DFT results

Crystal	Symmetry	Case	Method	Remark	Result
monoclinic HfO2	P21/c	W on Hf's site next to interstitial H, charge -1, spin 1, about C1 symmetry, nucleus: O with 1 W at 2.01 Å and 2 Hf at 2.01 to 2.08 Å, 2.01 Å from the atom with the most spin	HSE06	-	isotropic ¹⁷O hyperfine coupling a -0.64 MHz; axial ¹⁷O hyperfine coupling b (A∥ = a + 2b) 2.87 MHz; quadrupole coupling eQVzz/h of ¹⁷O -2.01 MHz; field-gradient asymmetry η 0.28; net spin on the atom (in its Voronoi cell) 0.092 electrons; net p spin on the atom (in its PAW sphere) 0.027 electrons
monoclinic zirconium dioxide	P21/c	pair made of Hf replacing Zr and Ga replacing Zr (Hf_Zr–Ga_Zr), charge 0, spin 1/2, about C1 symmetry, nucleus: O with 1 Ga at 1.91 Å and 2 Zr at 2.03 to 2.15 Å, 2.74 Å from the atom with the most spin	DD-PBE0 on HSE06 geometries	a lower, rearranged state exists	isotropic ¹⁷O hyperfine coupling a -3.45 MHz; axial ¹⁷O hyperfine coupling b (A∥ = a + 2b) -3.94 MHz; quadrupole coupling eQVzz/h of ¹⁷O -2.30 MHz; net spin on the atom (in its Voronoi cell) 0.020 electrons